Simulation summary

[r2SCAN meta-GGA] HgNi (Pm-3m): heat of formation = 0.23 eV/atom
[r2SCAN meta-GGA] Ni3Sn-type AlLa3: heat of formation = -0.26 eV/atom
[DFT (PBEsol)] KTaF6 (potassium hexafluorotantalate) (Fm-3m): heat of formation = -3.27 eV/atom
[r2SCAN+rVV10] LuKSe2 (R-3m): heat of formation = -2.00 eV/atom
[HSE06 hybrid DFT] K2TiO3 (potassium metatitanate) (Cmcm): heat of formation = -2.50 eV/atom; vs observed: formation enthalpy = -1610 kJ/mol, or -2.781 eV/atom
[r2SCAN meta-GGA] Cu2MgSnS4 (I-42m): heat of formation = -0.73 eV/atom
[r2SCAN meta-GGA] löllingite (iron diarsenide): heat of formation = -0.13 eV/atom; vs observed: formation enthalpy = -44 kJ/mol (orthorhombic)
[r2SCAN meta-GGA] AgBaP (P6_3/mmc): heat of formation = -0.89 eV/atom